Calculations on Mg2CaBN3 (space group P63/mmc) with DFT-PBEsol (remark: without LO-TO splitting) yield a highest zone-center phonon of 1723 cm-1.
Calculations on ZrVN (space group P3m1) with WC yield a volume of 13 Å³/atom.
Calculations on ZrHfSe2Te2 (space group P2/m) with HSE12 (remark: doubtful) yield a computed band gap of 0.4 eV.
With DFT (LDA), we obtain for SrYInSnO6 (space group R3) (remark: doubtful: it includes the strain energy of another functional's geometry) a formation energy of -2.7 eV/atom.
Calculations on CuIr3 (space group Cmmm) (+1.2% uniaxial strain along [100]) with DFT-r2SCAN yield a density of states within about 0.2 eV of the Fermi level of 1.484 states/eV per atom, a mean Fermi velocity of 3.244 10⁵ m/s, an energy relative to the unstrained cell of 1.980 meV/atom and a uniaxial stress, positive in tension of 3.839 GPa.
With DFT-HSE06, we obtain for SrMg2Zn2 (space group I4/mmm) a density of states within about 0.2 eV of the Fermi level of 0.496 states/eV per atom.
With PET-OMat-S (machine-learned potential), we obtain for V5Pb (space group Cmmm) a formation energy of 0.2 eV/atom.
Calculations on KAlSi (space group P63/mmc) with PET-OMat-S+D3(BJ) (machine-learned potential) yield a volume of 27 Å³/atom.
With DFT-PBEsol, we obtain for AuPd4In (space group P3m1) (at the lattice parameters of AuAg4In) a resistivity from phonons at 300 K (in the basal plane) of 24.98 μΩ cm, a resistivity from phonons at 300 K (along c) of 35.48 μΩ cm, an electron-phonon coupling constant λ of 0.367 and an electrons' mean free path at 300 K of 5.267 nm.
Calculations on Ba2Zn3 (space group R-3m) with MACE-MPA-0 (machine-learned potential) yield a shear modulus (Hill average) of 7.09 GPa, a Young's modulus (Hill average) of 18.82 GPa, an elastic constant C11 of 27.08 GPa, an elastic constant C12 of 13.86 GPa, an elastic constant C13 of 15.55 GPa and an elastic constant C33 of 19.99 GPa.
Calculations on RuP (space group Pnma) with DFT-HSE06 yield a density of states within about 0.2 eV of the Fermi level of 0.369 states/eV per atom.
Calculations on Mg3Hg3S4Se2 (space group P3m1) (on the lattice of Cd3Hg3S4Se2) with PET-OMAD-S+D3(BJ) (machine-learned potential) (remark: without LO-TO splitting) yield a highest zone-center phonon of 354 cm-1.
With DFT-HSE06, we obtain for In4As3Bi (space group P-43m) a volume of 31 Å³/atom.
Calculations on Cu2PbCl6 (space group R3) with r²SCAN+D3(BJ) yield a volume of 24 Å³/atom.
With DFT-r2SCAN, we obtain for Nb2MoO8 (space group P1) a lattice constant a of 3.855 Å, a lattice constant b of 3.983 Å, a lattice constant c of 10.27 Å, a density of 4.393 g/cm³, a mean distance to the nearest neighbour of 1.824 Å and a shortest distance from O to its first shell of neighbours of 1.717 Å.
With DFT-PBEsol, we obtain for Sc2NiAg (space group Fm-3m) a volume of 17 Å³/atom.
With DFT-r2SCAN, we obtain for Ta3NbAs4P4 (space group P1) a density of 8.567 g/cm³, a mean distance to the nearest neighbour of 2.542 Å, a lattice constant a of 4.842 Å, a lattice constant b of 6.684 Å, a lattice constant c of 7.015 Å and a mean distance from Nb to its 11 nearest neighbours of 2.802 Å.
With DFT-r2SCAN, we obtain for Pb5Si2C (space group Cmm2) a computed band gap of 0.0 eV.
With DFT-HSE06, we obtain for beta-Sn (space group I41/amd) (+3% uniaxial strain along [110], other dimensions held) a density of states within about 0.2 eV of the Fermi level of 0.437 states/eV per atom and a mean Fermi velocity of 13.93 10⁵ m/s.
With DFT-r2SCAN, we obtain for Mg2CdO3 (space group P-3m1) a static dielectric constant of 13.
With DFT-PBEsol, we obtain for TaMo3 (space group P4/mmm) an elastic constant C13 of 164.3 GPa, an elastic constant C33 of 459.4 GPa, an elastic constant C44 of 99.91 GPa, a Poisson's ratio (Hill average) of 0.308, a longitudinal speed of sound in a polycrystal of 5.845 km/s and a transverse speed of sound in a polycrystal of 3.080 km/s.
With OFR2, we obtain for ZrSnS2Se2 (space group Pm) (at p = 6 GPa) a density of states within about 0.2 eV of the Fermi level of 0.129 states/eV per atom.
With DFT-PBEsol, we obtain for BaPdSnSi2 (space group I4mm) ([001]–[110] shear strain: +3%) a density of states within about 0.2 eV of the Fermi level of 0.351 states/eV per atom, an energy relative to the unstrained cell of 2.942 meV/atom and a shear stress of 1.429 GPa.
Calculations on alpha-tungsten diphosphide with DFT-PBEsol yield a resistivity at 300 K of 45 μΩ cm.